{"formula": "tetragonal Ba2CaPd4Sb3", "sg": "P-4m2", "xc": "r2SCAN+rVV10", "electron occupation of the 5p subshell per barium atom": 6.0, "occupied Ba 5p band center relative to the Fermi level [eV]": -13.59, "electron occupation of the 4d subshell per palladium atom": 9.5, "occupied Pd 4d band center relative to the Fermi level [eV]": -3.08, "electron occupation of the 5s subshell per antimony atom": 1.7, "occupied Sb 5s band center relative to the Fermi level [eV]": -9.66}
{"formula": "tetragonal Al4Br4La5", "sg": "I4/mcm", "xc": "r2SCAN+rVV10", "G [GPa]": 33.4, "tensile modulus [GPa]": 82.8, "Poisson's ratio": 0.24, "volumetric mass density [g/cm3]": 5.39, "bulk modulus −V(∂P/∂V) [GPa]": 52.4, "universal anisotropy index A^U": 0.29}
{"formula": "orthorhombic Mg2NiO3", "sg": "Immm", "xc": "r2SCAN+U", "me* along a [m_e]": 3.7, "b-axis electron effective mass [m_e]": 7.7, "effective mass of electrons along the crystallographic c axis [m_e]": 10}
{"formula": "rhombohedral MgPb4Se5", "sg": "R-3m", "xc": "r2SCAN+rVV10 shifted to the HSE06 gap", "long-wavelength refractive index": 3.71, "electronic part of the relative permittivity (εel)": 13.8, "index of refraction at 589 nm": 4.90, "long-wavelength Δn": 0.161, "double refraction for 589 nm light": 0.344, "lowest photon energy with direct absorption coefficient α_dir ≥ 1 μm⁻¹ [eV]": 1.54}
{"formula": "tetragonal AsLaNiRhSb", "sg": "P4/nmm", "xc": "r²SCAN", "remark": "metallic, and in good metals electrons carry most of the heat", "bulk-to-shear modulus ratio": 2.29, "longitudinal wave velocity [km/s]": 4.68, "S-wave velocity VS [km/s]": 2.46, "average sound speed v_avg [km/s]": 2.75, "TD [K]": 305, "minimum lattice thermal conductivity [W/mK]": 0.74}
{"formula": "monoclinic C10H18O7", "sg": "P21", "xc": "r2SCAN+rVV10", "volume [Å³ per atom]": 8.1}
{"formula": "tetragonal Ir6TaW", "sg": "P4/mmm", "xc": "r²SCAN", "CIELAB lightness L*": 83, "a* (CIELAB colour)": -1, "b* value": -2, "CIE 1976 a,b chroma": 2}
{"formula": "rhombohedral Ag2AlAuY4", "sg": "R-3m", "xc": "r²SCAN", "nearest-neighbour bond length d(Y–Ag) [Å]": 3.04, "nearest-neighbour bond length d(Y–Au) [Å]": 3.06, "nearest-neighbour bond length d(Y–Al) [Å]": 3.16}